With PBEsol+SOC, we obtain for Ni<sub>7</sub>Pd<sub>2</sub> (P-62m) a density of states within about 0.2 eV of the Fermi energy of 1.904 states/eV per atom, a largest on-site spin moment of 0.734 μB and a maximum magnitude of the site-projected orbital moment of 0.067 μB.
Calculations on PbHgSe<sub>2</sub> (P4/mmm) (lattice parameters set to PbHgTe<sub>2</sub> values) with HSE06 yield a density of states within about 0.2 eV of the Fermi energy of 0.331 states/eV per atom.
Calculations on Hf<sub>2</sub>Al (Cmcm) with WC yield a density of states within about 0.2 eV of the Fermi energy of 0.794 states/eV per atom.
With PBEsol, we obtain for Fe<sub>5</sub>Tl (P4/mmm) (remark: doubtful) a density of states within about 0.2 eV of the Fermi energy of 1.069 states/eV per atom, a magnetocrystalline anisotropy energy (positive for an easy axis) of -0.057 meV per atom and a K<sub>u</sub> of -0.714 MJ/m³.